First-principles data

1. ClI (P2_1/c): B1WC calculated E_gap 2.13 eV
2. InYScAl (F-43m): HISS calculated E_gap 0.00 eV
3. TaAg3Se4 (P-43m): SCAN calculated E_gap 1.76 eV
4. VNO (P2_1/c): LDA calculated E_gap 0.45 eV
5. Mn2InGe (P4/mmm): HSE06 (remark: doubtful: it relaxed to a cell whose proportions differ from the given one's by over 8%) calculated E_gap 0.00 eV
6. NbY2KO6 (R3): DD-RSH-CAM calculated E_gap 6.90 eV
7. MgCs2H4 (I4/mmm): DD-RSH-CAM calculated E_gap 5.16 eV
8. ordered In0.25Al0.75P (Cm): PBE0+SOC calculated E_gap 2.83 eV
9. NbW2C2Si (Amm2): rev-vdW-DF2 calculated E_gap 0.00 eV
10. Zn2HgCd3Te6 (Cm), (100) in-plane biaxial strain of +1%: rev-vdW-DF2 calculated E_gap 0.33 eV
11. AgAu4Ni (P4/mmm), [100]–[001] shear strain: +1.5%: PBEsol calculated E_gap 0.00 eV
12. NiNbTi2 (P4/mmm): HISS (remark: doubtful: it relaxed to a cell whose proportions differ from the given one's by over 8%) calculated E_gap 0.00 eV